First-principles data

Formula; Space group; System; Functional; Remark; Mean free path below which phonons carry 50% of the heat [nm]
monoclinic ZrO2; P21/c; interstitial H, charge +1, no free-carrier scattering, 1e20 defects/cm³, 300 K, relaxation-time approximation; HSE06 (partly with r²SCAN force constants) + T-matrix and Boltzmann transport; "the same calculation in r2SCAN missed its lab check on dopants that give free carriers; the defect's scattering is probably a little low; the host's anharmonic force constants fit less well than usual"; 27
ZnInGaO4; R3m; vacancy on Ga's site, ordered model, charge -3, no free-carrier scattering, 1e20 defects/cm³, 300 K, relaxation-time approximation; r²SCAN + T-matrix and Boltzmann transport; "this method missed its lab check on dopants that give free carriers; the defect's scattering is probably a little low; the real, disordered material conducts heat much less well; a lower structure may have been missed; this charge state may not be the stable one"; 210